Simulation summary

amorphous InGaZnO4 (cooled at 3 K/ps), Ga atom (bonded to 4 O at 1.80 to 1.92 Å), defect-free, quenched sample 7 / r2SCAN with semicore states (remark: such values missed their lab check; a learned potential made the glass) / gallium-71 quadrupolar coupling C_Q: 22.4 MHz